In6GaAlN8 (space group Cm), neutral In vacancy (site 2 of 6), 32-atom cell, from the pure elements by HSE06 hybrid DFT (remark: doubtful: it includes the strain energy of another functional's geometry) → defect formation energy 6.1 eV
orthorhombic CrN₆Ti₃Zr₂ (space group Amm2, No. 38), neutral N vacancy (VN) (site 3 of 6), 24-atom cell, μ_i = μ_i(pure element) by HSE06 hybrid DFT (remark: doubtful: it includes the strain energy of another functional's geometry) → defect formation energy 3.0 eV
Ba2Pt3AgSn4 (space group P-4m2), neutral Sn vacancy (site 3 of 3), 30-atom cell, from the pure elements by DFT (PBEsol) → defect formation energy 1.9 eV
orthorhombic AlRu₆Ti₅ (space group Immm, No. 71), neutral Ti vacancy (VTi) (site 1 of 3), 24-atom cell, μ_i = μ_i(pure element) by HSE06 hybrid DFT (remark: doubtful: it includes the strain energy of another functional's geometry) → defect formation energy 6.2 eV
cubic NTi₄ (space group Pm3̄m, No. 221), neutral N vacancy (VN), N-rich environment, 35 atoms per supercell by r2SCAN meta-GGA → defect formation energy 4.5 eV
monoclinic C₇Hf₅Ta₂ (space group C2/m, No. 12), neutral C vacancy (VC) (site 4 of 4), 42-atom cell, μ_i = μ_i(pure element) by GAM (remark: doubtful: it includes the strain energy of another functional's geometry) → defect formation energy -0.2 eV
orthorhombic Al₅CuTi₆ (space group Cmmm, No. 65), neutral Ti-on-Al antisite (TiAl) (site 2 of 3), 36-atom cell, μ_i = μ_i(pure element) by DFT-LDA (remark: doubtful: it includes the strain energy of another functional's geometry) → defect formation energy 1.1 eV
orthorhombic AlGa₅P₅Sb (space group Pmm2, No. 25), neutral Ga-on-P antisite (GaP) (site 2 of 5), 24-atom cell, μ_i = μ_i(pure element) by r2SCAN meta-GGA → defect formation energy 2.6 eV
Sc4InGaN6 (space group Pmm2), neutral Sc vacancy (site 4 of 4), 24-atom cell, from the pure elements by rSCAN (remark: doubtful: it includes the strain energy of another functional's geometry) → defect formation energy 10.1 eV
trigonal ordered HfS₀.₂₅Se₁.₂₅Te₀.₅ (space group P3m1, No. 156), neutral Se-on-Te antisite (SeTe) (site 1 of 2), 36-atom cell, μ_i = μ_i(pure element) by HSE06+D3(BJ) (remark: doubtful: it includes the strain energy of another functional's geometry) → defect formation energy -0.8 eV
Sr4Mg3Al (space group P4/mmm), neutral Mg vacancy (8-fold site), 32-atom cell, from the pure elements by HSE06 hybrid DFT (remark: doubtful: it includes the strain energy of another functional's geometry) → defect formation energy 0.5 eV
trigonal ordered In₀.₈₇₅Al₀.₁₂₅N (space group P3m1, No. 156), neutral N vacancy (VN) (site 1 of 8), 48-atom cell, μ_i = μ_i(pure element) by DFT (PBEsol) → defect formation energy 1.5 eV
rhombohedral FeGaSe₈V₃ (space group R3m, No. 160), neutral vanadium vacancy (Vac(V)), 26-atom cell, μ_i = μ_i(pure element) by DFT (PBEsol) (remark: doubtful) → defect formation energy 2.8 eV
tetragonal SnTi₈ (space group I4/mmm, No. 139), neutral C interstitial defect (Cᵢ), Sn-rich environment, 27 atoms per supercell by BEEF-vdW (remark: doubtful: it includes the strain energy of another functional's geometry) → defect formation energy -1.7 eV
triclinic Se₅TaTeZr₂ (space group P1, No. 1), neutral Se vacancy (VSe) (site 4 of 5), 36-atom cell, μ_i = μ_i(pure element) by rev-vdW-DF2 (remark: doubtful: it includes the strain energy of another functional's geometry) → defect formation energy 2.9 eV
tetragonal LaO₄V (space group I4₁/a, No. 88), neutral O self-interstitial (Oᵢ), 48-atom cell, μ_i = μ_i(pure element) by WC (remark: doubtful: it includes the strain energy of another functional's geometry) → defect formation energy 1.1 eV
tetragonal Mo₇Ta (space group P4/mmm, No. 123), neutral Mo-on-Ta antisite (MoTa), Ta-rich environment, 32 atoms per supercell by HSE06 hybrid DFT (remark: doubtful: it includes the strain energy of another functional's geometry) → defect formation energy 0.7 eV
tetragonal Ir₄Mg₃Zr (space group P4/mmm, No. 123), neutral Mg vacancy (VMg) (site 3 of 3), 32-atom cell, μ_i = μ_i(pure element) by GAM (remark: doubtful: it includes the strain energy of another functional's geometry) → defect formation energy 3.4 eV
trigonal Mg₂S₅TeZn₄ (space group P3, No. 143), neutral Zn vacancy (VZn) (next to 4 S), 36-atom cell, μ_i = μ_i(pure element) by vdW-DF-C09 (remark: doubtful: it includes the strain energy of another functional's geometry) → defect formation energy 4.0 eV
trigonal Cl₆CsInV (space group P312, No. 149), neutral Cl vacancy (Vac(Cl)), 27-atom cell, μ_i = μ_i(pure element) by SevenNet-0 (machine-learned potential) (remark: not the ground state) → defect formation energy 2.2 eV
monoclinic Ag₂Cu₃NiSn₂ (space group Pm, No. 6), neutral Ni vacancy (VNi), 32-atom cell, μ_i = μ_i(pure element) by r2SCAN+rVV10 (remark: doubtful: it includes the strain energy of another functional's geometry) → defect formation energy 0.5 eV
orthorhombic F₂Mn (space group Pbcn, No. 60), neutral F vacancy (VF), F-rich environment, 24 atoms per supercell by HSE06 hybrid DFT → defect formation energy 5.9 eV
orthorhombic Ir₂PdY₃ (space group Cmmm, No. 65), neutral Ir vacancy (VIr), 24-atom cell, μ_i = μ_i(pure element) by HSE06 hybrid DFT (remark: doubtful: it includes the strain energy of another functional's geometry) → defect formation energy 1.4 eV
monoclinic AlGa₃In₃Sb₇ (space group Cm, No. 8), neutral In-on-Ga antisite (InGa) (site 2 of 3), 42-atom cell, μ_i = μ_i(pure element) by DFT (PBEsol) → defect formation energy 0.0 eV
Ru4Zn2SnGe (space group P4/mmm), neutral Ge-on-Zn antisite (8-fold site), 32-atom cell, from the pure elements by r2SCAN meta-GGA → defect formation energy -0.7 eV
monoclinic Cd₅Pb₃S₆Te₂ (space group Cm, No. 8), neutral Cd vacancy (VCd) (site 4 of 5), 32-atom cell, μ_i = μ_i(pure element) by MACE-MPA-0 (machine-learned potential) → defect formation energy 1.4 eV
trigonal Bi₄InSe₇ (space group P3̄m1, No. 164), neutral In self-interstitial (Inᵢ), 36-atom cell, μ_i = μ_i(pure element) by vdW-DF3-opt2 (remark: doubtful: it includes the strain energy of another functional's geometry) → defect formation energy 0.5 eV
orthorhombic ordered Cd₀.₇₅Zn₀.₂₅S (space group Amm2, No. 38), neutral O interstitial defect (Oᵢ), 32-atom cell, μ_i = μ_i(pure element) by r2SCAN meta-GGA → defect formation energy -0.2 eV
hexagonal C₂GaHf₃ (space group P6₃/mmc, No. 194), neutral Ga-on-Hf antisite (GaHf) (6-fold site), 36-atom cell, μ_i = μ_i(pure element) by r2SCAN meta-GGA → defect formation energy 5.6 eV
trigonal F₆Na₂Ru (space group P3̄1m, No. 162), neutral Ru-on-Na antisite (RuNa), 27-atom cell, μ_i = μ_i(pure element) by WC (remark: doubtful: it includes the strain energy of another functional's geometry) → defect formation energy 5.5 eV
triclinic ordered TaMoSe₂.₅Te₁.₅ (space group P1, No. 1), neutral Mo vacancy (VMo) (site 1 of 2), 24-atom cell, μ_i = μ_i(pure element) by rev-vdW-DF2 → defect formation energy 3.5 eV
monoclinic ordered AlP₀.₄As₀.₂Sb₀.₄ (space group Cm, No. 8), neutral P vacancy (VP) (site 1 of 2), 30-atom cell, μ_i = μ_i(pure element) by PET-OMat-S (machine-learned potential) → defect formation energy 3.5 eV